Calculated properties

gas-phase dissociative electron attachment e⁻ + Si(nPr)(OMe)3 → Si(nPr)(OMe)2 + OCH3⁻
functional: PBE0-D3(BJ)//ωB97X-D3(BJ)
remark: not checked against measurements
thermodynamic threshold (T = 0 K): 3.56 eV

process e⁻ + FeI2(CO)2 → FeI2(CO)⁻ + CO (DEA, gas phase)
functional: r2SCAN-D4//ωB97X-D3(BJ)
remark: not checked against measurements; a ground state's spin is unsure
thermodynamic threshold (T = 0 K): -2.20 eV

the gas-phase dissociative ionization e⁻ + MoO2Br → MoO2 + Br⁺ + 2 e⁻
functional: CCSD(T)//ωB97X-D3(BJ)
remark: not checked against measurements; some of this molecule's thresholds have a large triples correction
thermodynamic threshold (T = 0 K): 15.65 eV

the gas-phase dissociative ionization e⁻ + InMe(SH) → InMe + SH⁺ + 2 e⁻
functional: CCSD(T)//ωB97X-D3(BJ)
remark: not checked against measurements
thermodynamic threshold (T = 0 K): 12.10 eV